With r²SCAN, we obtain for monoclinic P64SV15 (space group C2) a magnetization M of 0.0 μ_B/atom.